PBEsol ΔSCF on r2SCAN geometries predicts that Hf on Ga's site in zinc-blende GaP (space group F-43m) (charge +1, atom: P with 3 Ga at 2.39 Å and 1 Hf at 2.49 Å, 2.5 Å from the defect) (remark: such values missed their lab check, which had only other elements; one k-point can split like atoms by about 0.3 eV) has a ΔEB(P 2p) relative to the perfect crystal of 0.13 eV. r2SCAN ΔSCF gives the vacancy–silicon complex (V_P–Si_In) in InP (charge 0, atom: P with 1 Si at 2.34 Å and 3 In at 2.57 to 2.59 Å, 2.3 Å from the defect) (remark: such values missed their lab check, which had only other elements; one k-point can split like atoms by about 0.3 eV) a ΔEB(P 2p) relative to the perfect crystal of 0.18 eV, an initial-state P 2p binding-energy shift with respect to the pristine crystal of 0.20 eV and a final-state contribution to the P 2p core-level shift relative to the perfect crystal of -0.02 eV.